Simulation summary

formula & functional & remark & E$_{segr}$ vs the solute in its ground-state site in bulk Mo (<0 = bound) [eV] \\
\hline
Si diffusion along the Σ7 (321)[-111] symmetric tilt grain boundary in bcc Mo & RPBE & the same calculation in r2SCAN missed its lab check & -0.91 \\